| Crystal | Symmetry | Method | Elastic stiffness C45 [GPa] | Elastic stiffness C46 [GPa] | Elastic stiffness C56 [GPa] |
|---|---|---|---|---|---|
| Ca4TiSn3Si4O20 | P-1 | r²SCAN | -3.4 | -9.9 | 16.5 |